DFT results

Q: What does r2SCAN+rVV10 give for Tl3SnBr6 (space group R-3, #148)?
A: The Br 4p electron count per atom (filled states) is 5.3 and the occupied Br 4p band centre relative to the VBM is -2.77 eV.

Q: What does r2SCAN+rVV10 give for InAsTe3 (space group P21/m)?
A: The stiffness coefficient c46 is -0.8 GPa.

Q: What does DFT (r2SCAN) give for W2Ga3Al4 (space group C2/m)?
A: The unscreened intraband plasma energy is 3.13 eV, the smallest principal value of unscreened ħω_p is 2.93 eV, the position of the lowest plasmon resonance is 18.00 eV, the solar energy absorption of an opaque layer is 50 %, the light transmittance τ_v of a 10 nm layer is 20 % and the bandwidth of hyperbolic dispersion is 0.00 eV.

Task: estimate the DFT (r2SCAN) result for Ca5AgIn4 (space group P4/mmm, #123).
Answer: DOS at the Fermi level 0.48 per eV per atom

Task: estimate the DFT (r2SCAN) result for SmFe4Al8 (space group I4/mmm, #139).
Answer: ρλ product along the least favorable axis 24.1 ×10⁻¹⁶ Ω m² and transport spin polarization 20 %

Q: What does DFT (r2SCAN) give for EuClF (space group P4/nmm, #129)?
A: The n-type DOS effective mass is 0.32 m_0, the effective density of states in the conduction band at 300 K is 4.6e+18 cm^-3, the energy of the next same-spin conduction band above the lowest conduction band is 0.35 eV, the energy distance to the bottom of the conduction band of opposite spin is 0.50 eV, the effective hole mass for density of states calculations is 37 m_0 and the VB effective density of states at 300 K is 5.6e+21 cm^-3.

Task: estimate the DFT (r2SCAN) result for TiAgAu2 (space group P4/mmm, #123).
Answer: imaginary part of the dielectric constant due to interband transitions at 3 eV 9.7 and imaginary part of the dielectric constant due to interband transitions at 5 eV 6.4

Q: What does DFT (r2SCAN) give for Ba2AuGe (space group P2_1/m, #11)?
A: The average Bader volume per Ba atom is 31.2 Å3, the average Bader volume per Au atom is 36.5 Å3 and the average Bader volume per Ge atom is 36.3 Å3.

Q: What does DFT (r2SCAN) give for Sr2PdAg3 (space group Pmm2)?
A: The lightness (L*) is 80, the CIELAB red-green coordinate a* is -1, the CIELAB yellow-blue coordinate b* is 8 and the C*_ab is 8.

Q: What does DFT (r2SCAN) give for Sm2Pt6P3 (space group I4_1/amd, #141)?
A: The optical reflectivity R at 450 nm is 40 %, the optical reflectivity R at 550 nm is 48 %, the optical reflectivity R at 633 nm is 50 % and the optical reflectivity R at 650 nm is 50 %.

Task: estimate the DFT (r2SCAN) result for LiGeBO4 (space group I-4, #82).
Answer: effective mass of electrons 0.60 m_0

Q: What does DFT (r2SCAN) give for Pb3Nb4O13 (space group R3m)?
A: The Pb 6s electron count per atom (filled states) is 1.8, the occupied Pb 6s band centre relative to the VBM is -5.14 eV, the Pb 6p electron count per atom (filled states) is 0.9, the occupied Pb 6p band centre relative to the VBM is -2.50 eV, the Nb 4d electron count per atom (filled states) is 2.5 and the occupied Nb 4d band centre relative to the VBM is -3.74 eV.